Computed values

## cubic As1 Cu6 Ge1 (space group #225)
DFT-r2SCAN results
bulk modulus B0: 140 GPa